Crystal, Symmetry, Case, Functional, Remark, Surface energy [J/m2], observed
Y11AgTa4O28(1 0 1) slab, "P2, No. 3", -, r2SCAN, -, 1.0, -
MgCd3GeS6, Cc, (11-1) surface, r2SCAN, -, 0.4, -
Hf4ReOs3(1 1 0) slab, "Im-3m, No. 229", -, r2SCAN, -, 2.9, -
Sc2Zr3Si3, P63/mcm, (0001) surface, r2SCAN, -, 1.7, -
ScMg2Si2(1 0 1) slab, "P4/mbm, No. 127", -, r2SCAN, -, 1.0, -
Cs4KTiWO3F9(1 1 0) slab, "Pm, No. 6", -, r2SCAN, -, 0.4, -
MgSi4C4O(0001) slab, "P-3m1, No. 164", -, r2SCAN+rVV10, may be polar, 3.5, -
Ag3NbS4(1 0 0) slab, "P-43m, No. 215", -, r2SCAN+rVV10, -, 0.4, -
MgSc8(SH)6Se2S8, C2, (001) surface, r2SCAN, -, 0.4, -
Zn2BeS3(3 1 -1) slab, "Cc, No. 9", -, r2SCAN+rVV10, -, 0.7, -
Dy2O2(O2), C2/m, (001) surface, r2SCAN, -, 1.1, -
Ni2Sn(21-31) slab, "P6_3/mmc, No. 194", no spin, r2SCAN, -, 1.4, -
Tl4SiCS6(1 -1 0) slab, "P-1, No. 2", -, r2SCAN+rVV10, -, 0.3, -
Hf2Bi2N, P-3m1, (0001) surface, r2SCAN, -, 0.1, -
AgAuSc2O4(1 2 -1) slab, "P2/c, No. 13", -, r2SCAN+rVV10, -, 1.0, -
SrIr2O6(0001) slab, "P-31m, No. 162", -, r2SCAN, -, 0.9, -
TiPt2Cd(2 1 3) slab, "I4/mmm, No. 139", -, r2SCAN, -, 1.6, -
YRh2, P63/mmc, (10-13) surface, r2SCAN, -, 1.9, -
VO(NO3)3(1 0 -1) slab, "P2_1/c, No. 14", -, r2SCAN+rVV10, -, 0.1, -
Sc5Os4Ga(1 0 0) slab, "Cmmm, No. 65", -, r2SCAN, -, 2.0, -
B4AsP3(1 0 1) slab, "I-42m, No. 121", -, r2SCAN, may be polar, 2.2, -
TaWC2(10-12) slab, "P6_3/mmc, No. 194", -, r2SCAN, -, 2.0, -
Li2MgCl4, P4122, (001) surface, r2SCAN+rVV10, -, 0.3, -
CdGa2SiAs4(1 0 2) slab, "I-42m, No. 121", -, r2SCAN+rVV10, -, 0.8, -
NaHf5Ta3Sb4S24(0001) slab, "P312, No. 149", -, r2SCAN, -, 0.0, -
IrPd2BiSbTe(0 1 0) slab, "Pnma, No. 62", -, PBEsol, -, 0.9, -
CdB2O4(10-10) slab, "P6_3, No. 173", -, r2SCAN, -, 1.1, -
NaCa3Mn6O16(0 0 1) slab, "Cm, No. 8", -, r2SCAN, -, 1.2, -
zinc-blende ZnTe(2 1 1) slab, -, -, r2SCAN, -, 0.5, "ZnTe (F-43m): surface energy 0.56 J/m² ((110) face, fracture energy, fracture experiments)"
TaNi5Be2, P4/nmm, "(112) surface, no spin", r2SCAN, -, 2.8, -
Mo4SiSe8(1 0 0) slab, "F-43m, No. 216", -, r2SCAN+rVV10, -, 0.6, -
Ba2Sb(1 1 0) slab, "I4/mmm, No. 139", -, PBEsol, -, 0.5, -